r2SCAN+rVV10 with HSE06 band edges gives S_Ge in PdGeS3 in #12 (remark: further charges may be stable) a luminescence band width at 300 K for capture of an electron by the defect with charge +1 of 0.25 eV.
r²SCAN gives a (011)-oriented surface of La6Sn2Si in #38 (La termination above La and Si and, on the other side, La termination above Sn) a γ_avg of 0.89 J/m² and an average isotropic surface stress (positive = tensile) of 0.4 N/m.